1. gaseous V(NtBu)Cl3, name: (tert-butylimido)trichlorovanadium: ωB97X-D3(BJ) V-N distance 1.568 Å, V-Cl distance (center to ligand) 2.153 Å, Cl-V-Cl angle 113 degrees, Cl-V-N angle 106 degrees